When Ca2Ni4AlSi3 (calcium nickel aluminum silicide) [P-4m2, no. 115] is calculated with r2SCAN, the density of states within about 0.4 eV of the Fermi energy is 0.605 states/eV per atom.
We ran PBEsol on a neutral Ta-site vacancy (site 3 of 4) in NbTa2CN2 [Cm, no. 8] (36-atom simulation cell) and found that its density of states within about 0.4 eV of the Fermi energy is 0.399 states/eV per atom.